{"formula": "NiTi3S6", "sg": "P-31c", "case": "neutral Ti vacancy, site 2b at 0 0 0, Ti-rich", "xc": "r²SCAN", "energy of formation with atoms fixed at their unrelaxed positions [eV]": 5.15}
{"formula": "Sr2DyNbO6", "sg": "P21/c", "case": "F on O's site, site 4e at 0.18 0.02 0.27", "xc": "HSE06", "remark": "further charges may be stable; 4f levels left out", "charge-state transition level (1+/0) referenced to the VBM [eV]": 4.49, "charge-state transition level (1+/0) under the CBM [eV]": 0.38}
{"formula": "C24H24Cl6Cu2N4O8", "sg": "P-1", "case": "(001) surface, ending in Cl (out of CCl) over Cl, C, 2 H, Cl (out of CCl), H, C (out of CH), OH, C, CuO2H2 (out of CuO2H3) and O, from the bulk band edges", "xc": "HSE06", "IP [eV]": 7.57}
{"formula": "cubic Sc2O3", "sg": "Ia-3", "case": "Mg on Sc's site next to a vacancy of Sc", "xc": "HSE06", "remark": "Mg_Sc–v_Sc(+1) can rearrange into a lower defect; the host may rearrange around Mg_Sc–v_Sc(+1)", "charge-state transition level (1+/0) referenced to the VBM [eV]": 0.84, "charge-state transition level (1+/0) under the CBM [eV]": 4.85}
{"formula": "BaF4", "sg": "P21/m", "case": "(011) surface, ending in half a plane of F over half a plane of F and F, from the bulk band edges", "xc": "HSE06", "IP [eV]": 9.45}
{"formula": "zinc-blende AlAs", "sg": "F-43m", "case": "Be on Al's site next to Be on Al's site", "xc": "r²SCAN", "charge-state transition level (1−/2−) referenced to the VBM [eV]": 0.35}
{"formula": "Tl₂TeOF₄", "sg": "Cmcm", "xc": "r²SCAN+rVV10", "E_exf per unit area [meV/Å²]": 19.5, "energy cost per atom of exfoliating a layer [meV per atom]": 53, "monolayer IP [eV]": 6.22}
{"formula": "fluorite-type copper dialuminide(110)", "case": "terminated by CuAl₂ over CuAl₂", "xc": "r²SCAN", "outward displacement of the outermost Cu atoms relative to the slab centre [Å]": -0.03, "outward displacement of the outermost Al atoms relative to the slab centre [Å]": -0.04}